Calculated properties

Lu1 P1 Pt1 (P-6m2) by r²SCAN -> magnetic moment 0.0 μB/atom
Fe1 Ni1 O3 (P-1) by r²SCAN+U -> magnetic moment 0.0 μB/atom
K4Ra2SnAs4 (P61) by r²SCAN+rVV10 -> magnetic moment 0.0 μB/atom
baria (BaO) (F-43m) by r²SCAN -> magnetic moment 0.0 μB/atom